Task: estimate the DFT-PBEsol result for Al substituting for Ga in MgPt5Ga (space group P4/mmm) (1 in 4).
Answer: substitution energy -0.65 eV

Task: estimate the DFT-HSE06 result for a Fe_{Ni} center (12-fold site) in titanium nickel silicide (TiNi₅Si) (space group P4/mmm, #123) (1 in 20).
Answer: substitution energy 1.79 eV

Task: estimate the DFT-HSE06 result for a Ga_{Sn} center (next to 3 S and 3 Se) in Pb₃Sn₃S₄Se₂ (space group P1̄, #2) (1 in 9) (remark: doubtful: it includes the strain energy of another functional's geometry).
Answer: substitution energy 0.41 eV

Task: estimate the WC result for a B_{C} center in potassium carbide (KC) (space group I4₁/acd, #142) (1 in 16) (remark: doubtful: it includes the strain energy of another functional's geometry).
Answer: substitution energy 2.08 eV